DFT results

Calculations on the hafnium zirconium niobium oxide Hf$_{2}$ZrNbO$_{8}$ in Pmm2, no. 25 (ε_[100] = -0.75%, uniaxial) with PBE yield an energy relative to the unstrained cell of 0.490 meV/atom and a uniaxial stress, positive in tension of -1.804 GPa.
With PET-OMat-S (machine-learned potential), we obtain for Ti$_{2}$ZrCN$_{2}$ in P3m1, no. 156 (ε_[1$\bar{1}$00] = -2%, uniaxial) an energy relative to the unstrained cell of 5.039 meV/atom and a uniaxial stress, positive in tension of -7.574 GPa.
With PBE+D3(BJ), we obtain for wurtzite CdTe in P63mc (-1.5% uniaxial strain along [0001]) an energy relative to the unstrained cell of 1.183 meV/atom and a uniaxial stress, positive in tension of -0.757 GPa.
Calculations on the Na-In-Hg-Pb compound Na$_{8}$InHg$_{3}$Pb$_{4}$ in P$\bar{6}$m2, no. 187 (under biaxial strain of -1.5% in the (0001) plane) with PET-MAD-S 1.6 (machine-learned potential) yield an energy relative to the unstrained cell of 2.889 meV/atom and a mean in-plane stress, positive in tension of -1.071 GPa.